Calculated properties

[DFT-LDA] AuCu2AsSe2S2 in Cmm2 (remark: doubtful: it includes the strain energy of another functional's geometry): alloy formation enthalpy from the P-42m parent compounds AuCu2AsS4 and AuCu2AsSe4 = 3.210 meV/atom